{"compound": "clean Mo(110)", "system": "surface Mo atom (bonded to 10 Mo, and to S of the adsorbate; level with the adsorbate-free surface's top heavy atom; one of 2 alike) beside intact adsorbed PhSH, coverage 0.89 per nm²", "method": "r2SCAN on r2SCAN+rVV10 geometries", "remark": "at best metastable, as a reacted form is lower", "Bader charge of Mo (ground state) [e]": 0.14, "Bader charge of Mo (with the core hole, counting its charge) [e]": -0.32, "range of the initial-state Mo 3d5/2 shifts over the like atoms (highest less lowest) [eV]": 0.14}